a-In-Zn-O (cation ratio In:Zn = 1:5), O atom (bonded to 2 In and 2 Zn; to 1 In and 3 Zn without the defect; 2.86 Å from the defect) at an O vacancy (charge 0; the missing O was bonded to 1 In and 3 Zn; nearest metals Zn at 1.3 Å, Zn at 1.5 Å, Zn at 2.1 Å, In at 2.6 Å and In at 3.4 Å)
functional: HSE06 on r2SCAN geometries
remark: such values missed their lab check; a learned potential made the glass; includes a lasting rearrangement of the glass
quadrupole coupling C_Q of ¹⁷O: 5.12 MHz

wurtzite GaN (space group P63mc), B on Ga's site next to Ca on Ga's site, in its lowest form at each charge
functional: HSE06
remark: it may have changed its form; not checked against measurements
transition level above the valence band top at -2% biaxial strain in the (001) plane (0/-1): 0.781 eV

diamond cubic Si (space group Fd-3m), Al on Si's site next to In on Si's site, net spin 0 μB at charge 0 and 1 μB at charge -1
functional: HISS
remark: such barriers missed their lab check, and real ones can be far lower
Marcus capture barrier (electron capture at charge 0): 0.12 eV
Marcus capture barrier (hole capture at charge -1): 0.22 eV

the reaction Si3H8* → SiH3SiHSiH3* + H* on Si-terminated C54-TiSi2(111) precovered with 8.8 Br per nm², 1.36 nm² cell
functional: rev-vdW-DF2
remark: this method missed its lab check on clean surfaces' barriers; the surface itself rearranges; the layer rearranges into a lower form than its reference; it may split as it lands; the layer has a lower arrangement that the search missed; counts from the reactant's rearranged layer; the top may be too high, as its layer is in a higher form than the reactant's; the search may have missed a lower arrangement of the layer; may include a further rebuilding of the surface; the layer is metastable
activation barrier from the adsorbed reactant: 1.98 eV